First-principles data

DFT-PBEsol predicts that cubic BaZrO<sub>3</sub> in Pm-3m, No. 221 (cubic perovskite, uniaxial tension along [111], lateral stresses relaxed) (remark: not checked against measurements; in r2SCAN an instability sets in before the peak) has a nominal tensile strain at the stress maximum of 50 %.